Computed values

tetragonal KAgTe [P4/nmm] by r²SCAN+rVV10 -> density ρ 5.11 g/cm^3, energy of cohesion 2.93 eV/atom
rhombohedral Si₂As₆O₇ [R3̄] by r²SCAN -> density ρ 3.03 g/cm^3, decomposition energy (negative if stable) 228 meV per atom, energy of cohesion 4.50 eV/atom
TlCuThTe3 [Cmcm] by r²SCAN+rVV10 -> lowest zone-centre optical mode frequency 19 cm⁻¹, maximum phonon frequency ω_max 177 cm⁻¹
Mg5Ag3Sb [P63/mcm] by r²SCAN, from the optical spectrum -> intraband plasma energy ħω_p 5.28 eV